[optB88-vdW//rev-vdW-DF2] Rh(acac)(CO)2 adsorbed on Si-precovered Rh(211) (4.5 Si/nm²), 1.78 nm² cell, acac: acetylacetonate (remark: the same calculation in rev-vdW-DF2 missed its lab check on clean surfaces; an adsorbed state may be short-lived): ΔE_ads relative to the clean surface (positive = weaker adsorption) = 0.63 eV
[rev-vdW-DF2] H* on Si-terminated CoSi2(111) pre-covered with 10.8 H nm⁻², slab cell with a surface area of 1.12 nm² (remark: this method missed its lab check on clean surfaces): formation energy referenced to gas-phase H2 = -0.29 eV, ΔE_ads relative to the clean surface (positive = weaker adsorption) = 0.07 eV
[PBEsol on HSE06 geometries] baddeleyite-type hafnium oxide, (Lu_Hf–Zr_Hf) defect complex, charge +1, spin 1, about C1 symmetry, nucleus: Zr with 7 O at 2.07 to 2.18 Å, part of the defect, 3.69 Å from the atom with the most spin (remark: the isotropic part is numerically unsure by about 3 MHz; the isotropic part lacks core polarization): isotropic component of the ⁹¹Zr hyperfine tensor = 4.72 MHz
[RPBE at r²SCAN's lattice] zinc-blende gallium arsenide, (C_As–Li_i) defect complex, charge 0, C3v symmetry, local vibrational mode: the highest of 4, mainly a stretch of Ga-C: harmonic wavenumber for a supercell of 64 lattice sites with single-k-point sampling = 526 cm^-1
[r²SCAN] an extra Ni atom in densified amorphous SiO2, charge -1, mean over cells' lowest sites (remark: this method missed its lab check; the glass is a bond-switching model): d_min(Ni–X), X = any neighbouring atom = 1.87 angstrom
[RPBE//r²SCAN+rVV10] rutile SnO2(110) hydroxylated with 4.7 terminal + 4.7 bridging OH nm⁻², with 7.0 OH nm⁻² exchanged for Br, removal of one surface atom as SnBr4(g), 1.29 nm² slab cell (remark: not checked against measurements; an upper bound; sensitive to the slab's thickness): energy required for removal at the least strongly held site found, any ligands being taken from the surface = 0.44 eV
[r²SCAN on r²SCAN+rVV10 geometries] pristine W(110), surface W atom (bonded to 10 W, and to Ti of the adsorbate; level with the adsorbate-free surface's top heavy atom) beside the adsorbed product of the step TiCl4 → TiCl3* + Cl*, surface coverage 0.88 nm⁻² (remark: the product may have lower forms): ground-state q_Bader(W) = -0.23 e, Bader charge on W in the core-hole state, including the charge of the hole = -0.84 e
[ωB97M-V//ωB97X-D3(BJ)] reactant complex of the gas-phase abstraction Cu(iPr-amd) + O → Cu(CH3CH(CH2)NC(CH3)NCH(CH3)CH3) + OH, triplet; iPr-amd: N,N'-diisopropylacetamidinate (remark: not checked against measurements): 298 K enthalpy referenced to the isolated reactants = -249.9 kJ/mol
[ωB97M-V/SMD//B3LYP-D4] the aqueous oxidation of the Si-P bond of Si(OH)3-PH2 (a cluster model of phosphorus-doped silicon) by peracetic acid, 3 further explicit waters, etchant at 1 mol/L, multistep oxidation (remark: this method missed its lab check; B3LYP-D4 and ωB97M-V disagree, so the saddle may be misplaced): gas-phase electronic energy term in the Gibbs free energy barrier ΔG‡ at 25 °C = 38.9 kJ/mol, solvation contribution to the Gibbs free energy of activation (implicit solvent, 25 °C) = -7.0 kJ/mol, zero-point correction to the Gibbs free energy barrier at 25 °C = 4.8 kJ/mol, thermal enthalpy contribution to ΔG‡ at 25 °C = -0.4 kJ/mol, activation entropy term −TΔS‡ at 25 °C = 51.9 kJ/mol
[rev-vdW-DF2] the reaction Zr(C2H5)F3* + H* → ZrF3* + C2H6* on Al-terminated D023-ZrAl3(110) (remark: the saddle is only one stage's, and another may be higher; DFT didn't follow the whole path): Zr–C distance in the transition state, breaking bond = 2.39 angstrom, length of the forming C-H bond in the transition state = 1.47 angstrom, magnitude of the imaginary vibrational wavenumber at the saddle point, slab kept rigid = 981 cm^-1, Q_ads^TS (Bader, net) = -1.46 e, zero-point vibrational energy correction to the forward reaction barrier = 0.01 eV
[RPBE] BaZrO3 (space group Pm-3m), cubic perovskite structure, in tension along [111], other stresses relaxed (remark: past the first instability in r2SCAN): tensile stress (true) at 22.5% extension = 33.1 GPa, tensile stress (true) at 25% extension = 35.5 GPa, tensile stress (true) at 27.5% extension = 37.6 GPa, tensile stress (true) at 30% extension = 39.6 GPa, tensile stress (true) at 32.5% extension = 41.3 GPa, tensile stress (true) at 35% extension = 42.8 GPa
[r²SCAN] 4H-SiC (space group P63mc), S on C's site next to interstitial C, on the hexagonal site of C, net spin 1 μB at charge +1 and 0 μB at charge 0, in a metastable form at charge +1 (remark: it has rearranged away from the named sites): mass-weighted lattice relaxation ΔQ between the +1 and 0 charge states = 1.11 amu^½ Å, largest atom displacement on changing charge state, +1/0 = 0.11 angstrom
[r²SCAN ΔSCF] gallium zinc oxide (amorphous, 2 Ga per 1 Zn), O atom (of a hydroxyl; neighbours Ga at 1.93 Å (which has 4 O), Ga at 1.95 Å (4 O); H at 0.973 Å; 0.97 Å from the defect) at an O vacancy with two H 3.4 and 5.8 Å away (charge +2; as one H on metal and a hydroxyl; the missing O was bonded to 2 Ga and 1 Zn; the metals nearest to the vacant site are Ga at 1.7 Å, Ga at 2.0 Å, Zn at 2.2 Å, Ga at 3.3 Å and Zn at 3.4 Å) (remark: a learned potential made the glass; includes a lasting rearrangement of the glass; without the cell's charged background, about 0.2 eV higher per unit of positive charge): O 1s binding energy relative to the average for oxygen in the defect-free film = 2.17 eV
[r²SCAN+rVV10] shorted FeCAP made of (001)-oriented Pca21 HfO2 and (111)-oriented, titanium-terminated TiN electrodes, 8 cation planes thick, rock-salt TiN strained to fit the film, abrupt single-domain model, polarization counted from cubic fluorite, with 1/2 O removed and 1/2 F added for each outermost cation at its top interface, polarized away from the top interface, at the interface that the polarization points toward (remark: not checked against measurements): N_contacts/A for O(film)–Ti(electrode) = 12.7 per nm², length of the shortest contact between oxygen in the film and titanium in the electrode = 1.97 angstrom, ⟨d⟩ of O(film)–Ti(electrode) contacts = 2.12 angstrom, N_contacts/A for Hf(film)–Ti(electrode) = 28.0 per nm², length of the shortest contact between hafnium in the film and titanium in the electrode = 2.84 angstrom, ⟨d⟩ of Hf(film)–Ti(electrode) contacts = 3.30 angstrom
[PBE0-D3(BJ)//ωB97X-D3(BJ)] reaction Cr(CO)5(PH3)(g) + e⁻ → Cr(CO)5⁺(g) + PH3(g) + 2e⁻ (remark: not checked against measurements; the double hybrid and the other functionals disagree; a ground state's spin is unsure): reaction threshold energy from thermochemistry at 0 K = 9.56 eV
[PBEsol on r²SCAN geometries] Ta2C (tantalum hemicarbide) (space group P-3m1, No. 164), Nb diffusion via vacancies, Ta-site substitutional–vacancy pair, vacancy also on the Ta site (remark: the same calculation in r2SCAN missed its lab check): Q at fixed vacancy concentration = 3.10 eV
[LAK on r²SCAN geometries] a-In–Ga–Zn–O with cation ratio In:Ga:Zn = 3:2:1, H atom (neighbours In at 1.89 Å (which has 5 O), In at 1.95 Å (5 O); nearest O at 2.60 and 2.69 Å) at an O vacancy holding one H (charge -1; as H on metal; the missing O was bonded to 2 In and 1 Ga; nearest metals In at 1.9 Å, In at 2.1 Å, Ga at 2.4 Å, Ga at 3.3 Å and Ga at 3.4 Å) (remark: such values missed their lab check, which had only other elements; a learned potential made the glass; it may ionize in a larger cell; metals trap two of the electrons, and in HSE06 such forms are almost never as stable as charge +1): ²H quadrupole coupling constant C_Q = 0.063 MHz, electric field gradient asymmetry parameter = 0.15
[r²SCAN-D4 on a saddle from the learned potential OrbMol-v2] gas-phase ligand exchange Pt(CH3)2(cod) + Al(N(CH3)2)3 → Pt(N(CH3)2)(CH3)(cod) + Al(N(CH3)2)2(CH3), cod: 1,5-cyclooctadiene (remark: not checked against measurements; DFT didn't confirm this saddle): saddle-point electronic energy on the singlet PES relative to the reactant asymptote = 2.5 kJ/mol
[r²SCAN] layered hexagonal (held flat) GaN with Zn on 8.33% of the cation sites and Ti on 8.33% of the cation sites, clamped to the wurtzite phase's (0001) plane at 0% biaxial strain, one quasi-random Ga40Zn4Ti4N48 cell (remark: not checked against measurements): relative energy with respect to the wurtzite film = 463.0 meV per formula unit
[HSE06 ΔSCF on r²SCAN+rVV10 geometries] dried amorphous SiO2, with strained, exposed Si and 1.4 free OH per nm², surface O atom (bonded to 2 Si, and to Mg of the adsorbate; 0.5 Å below the adsorbate-free surface's top heavy atom) beside intact adsorbed MgCp2, coverage 0.69 per nm² (remark: its lab check passed, but had no case like this; one small patch, and a learned potential made the glass; the surface is metastable, as it has a lower form; partly dissociated, with a bond stretched by over 18%; at best metastable, as a reacted form is lower): binding energy E_b of the oxygen 1s level with respect to the vacuum level of the surface without adsorbates (calibrated to one measured line) = 537.27 eV, O 1s relative binding energy (substrate line set to zero) = -0.89 eV
[RPBE] grain boundary diffusion of W in bcc Mo along the Σ5(310)[001] symmetric tilt boundary (remark: the same calculation in r2SCAN missed its lab check): substitutional tungsten energy relative to the most stable tungsten state there = 0.00 eV, substitutional tungsten–molybdenum vacancy pair energy relative to the most stable tungsten state there = 1.84 eV, interstitial or interstitialcy W defect energy, with the most stable W state there as zero = 1.97 eV
[RPBE on r²SCAN geometries] TiTaN2 (space group I41/amd), Ag migration by the interstitial mechanism, an ordered alloy (remark: not checked against measurements): migration energy along [100] = 0.89 eV, E_m (3D) = 1.05 eV, transition-state solution energy of Ag, highest saddle, vs. elemental bulk Ag = 11.55 eV, energy of the true interstitial relative to the lowest-energy configuration, in which it occupies a host site = 0.24 eV, interstitial migration energy E_m along a path that never takes a substitutional site = 0.65 eV
[r²SCAN] Mn substituting for Ru at the Σ9 (221)[1-10] symmetric tilt grain boundary in CsCl-type RuAl, 1.25 solute atoms per nm²: shortest manganese-aluminum distance = 2.63 angstrom, shortest manganese-ruthenium distance = 2.70 angstrom, QTAIM (Bader) atomic charge of the Mn solute = 0.33 e, change in grain boundary normal expansion with respect to the clean boundary = 0.01 angstrom, Mn solute magnetic moment = 3.52 μB
[r²SCAN] NbC (niobium carbide) (space group Fm-3m, No. 225), Cl hopping between interstitial positions, at the rate-limiting saddle point for three-dimensional migration, Cl adjacent to 4 C and 3 Nb, while at equilibrium Cl replaces one C and pushes it off its site: shortest chlorine-carbon distance = 1.89 angstrom, shortest chlorine-niobium distance = 2.26 angstrom, distance from Cl to the nearest ideal C lattice site = 1.53 angstrom, chlorine hopping distance = 1.55 angstrom